Simulation summary

Task: estimate the SCAN+rVV10 result for BaSr3Au4Sn2 in C2 (remark: doubtful: it includes the strain energy of another functional's geometry).
Answer: energy relative to the composition-weighted average of Ba<sub>2</sub>Au<sub>2</sub>Sn and Sr<sub>2</sub>Au<sub>2</sub>Sn in their Immm forms 7.384 meV atom⁻¹